compound; symmetry; theory; result; measured
VCdTlBr6; C2; r²SCAN+U+rVV10 shifted to the HSE06 gap; "computed excess of the optical onset over the energy gap 0.12 eV; photon energy at which the direct absorption coefficient reaches 10 μm⁻¹ 3.54 eV; α_direct at λ = 589 nm 0.00 per μm; ideal solar conversion efficiency of a 0.5 micron thick PV cell without phonon-assisted absorption 16.0 %"; -
CaZnIn4; Cmcm; r²SCAN; "average Bader volume per Ca atom 15.9 Å^3; average Bader volume per Zn atom 19.3 Å^3; average Bader volume per In atom 28.0 Å^3"; -
NiMn5P6O24; R3; r²SCAN+U shifted to the HSE06 gap; "computed excess of the optical onset over the energy gap 0.01 eV; photon energy at which the direct absorption coefficient reaches 10 μm⁻¹ 2.86 eV; α_direct at λ = 589 nm 6.3 per μm; ideal solar conversion efficiency of a 0.5 micron thick PV cell without phonon-assisted absorption 31.4 %"; -
PaSrCl6; C2/m; r²SCAN+rVV10 shifted to the HSE06 gap; "photon energy at which the direct absorption coefficient reaches 1 μm⁻¹ 4.58 eV; computed excess of the optical onset over the energy gap 1.29 eV; photon energy at which the direct absorption coefficient reaches 10 μm⁻¹ 6.51 eV; α_direct at λ = 589 nm 0.00 per μm; ideal solar conversion efficiency of a 0.5 micron thick PV cell without phonon-assisted absorption 0.2 %"; -
Ag2YSr; Amm2; r²SCAN; "real permittivity ε′ at 633 nm -7.8; imaginary part of the dielectric constant at a wavelength of 633 nm 9.1"; -
Ti4SiB; P4/mcc; r²SCAN; "average Bader volume per Ti atom 12.6 Å^3; average Bader volume per Si atom 19.4 Å^3; average Bader volume per B atom 14.7 Å^3"; -
In2CaS4; Cccm; r²SCAN; "ΔE_hull 41 meV per atom; atomization energy per atom 3.88 eV per atom; mass per unit volume 3.86 g/cm3"; In2CaS4 (spinel, Fd-3m): density 4.198 g/cm³ (X-ray density)
CuPtSi; F-43m; r²SCAN; "optical absorption per unit volume of a small spherical particle in water between 400 and 700 nm 37 μm²/μm³; optical absorption per unit volume of a small spherical particle in water between 700 and 1350 nm 1.0 μm²/μm³"; -
RuCu2O5; P4mm; r²SCAN+rVV10 shifted to the HSE06 gap; "n⊥c (λ = 589 nm) 2.40; refractive index along the c axis at 589 nm 1.90"; -
Ba2CeNpS6; P21/c; r²SCAN+rVV10; "magnitude of the Np spin magnetic moment with spin-orbit coupling 2.71 μB; total spin moment (SOC included) 2.86 μB per formula unit"; -
Mn2CaRbI8; P-3; r²SCAN+U+rVV10; "Drude plasma frequency 0.82 eV; rms band velocity at the Fermi level 1.31 ×10⁵ m/s; resistivity–mean free path product (ρλ) 105 ×10⁻¹⁶ Ω m²; minimum plasma frequency 0.65 eV; largest principal value of ωp 0.89 eV; figure of merit ρλ along the optimal transport axis 91.4 ×10⁻¹⁶ Ω m²"; -
In3Pt4Sr2Ge; P-4m2; r²SCAN; "number of 4s electrons per germanium atom in filled states 1.6; occupied Ge 4s band center relative to the Fermi level -8.57 eV; number of 4p electrons per germanium atom in filled states 2.9; occupied Ge 4p band center relative to the Fermi level -3.14 eV"; -
Mn3C2; R-3c; r²SCAN; "C11 375 GPa; C12 194 GPa; C13 162 GPa; C33 384 GPa; C44 128 GPa; C14 11.7 GPa"; -
AuNi2Fe; Pmmm; r²SCAN; "resistivity–mean free path product along the worst axis 14.4 ×10⁻¹⁶ Ω m²; spin polarization of the current 66 %"; -
Cr4TaSc; F-43m; r²SCAN; cell volume per atom 14 Å³ per atom; -
C11H14ClN3O; P2_1; r²SCAN+rVV10; "effective electron mass in the a direction 1.2 mₑ; electron mass parallel to the b-axis 1.5 mₑ"; -
PuRb2CsCl8; P2/m; r²SCAN+rVV10; me* along c 4.9 mₑ; -
ScZrZn2; P4/mmm; r²SCAN; "Drude plasma frequency 3.39 eV; rms band velocity at the Fermi level 3.57 ×10⁵ m/s; resistivity–mean free path product (ρλ) 17.6 ×10⁻¹⁶ Ω m²; minimum plasma frequency 3.04 eV; largest principal value of ωp 3.55 eV; figure of merit ρλ along the optimal transport axis 16.6 ×10⁻¹⁶ Ω m²"; -
Ba2CuAu6In; C2/m; HSE; computed electronic band gap 0.0 eV; -
LaNbMnGe2; I-4m2; r²SCAN; "μ_0M_s 0.31 T; spin polarization at the Fermi level -5 %"; -
Cu6YO8Cl; Fm-3m; r²SCAN; "μ_0M_s 0.12 T; spin polarization at the Fermi level 97 %"; -
Pt2BaP2; P4/nmm; HSE; computed electronic band gap 0.0 eV; -
Nb5TiSb2; P-4m2; r²SCAN; bulk modulus 171 GPa; -
Mo3NbTa4; Pmmm; r²SCAN; "ε″ (interband, 0.5 eV) 95; ε″ (interband, 0.75 eV) 36; ε″ (interband, 1 eV) 23; ε″ (interband, 1.25 eV) 23; ε″ (interband, 1.5 eV) 21; ε″ (interband, 2 eV) 16"; -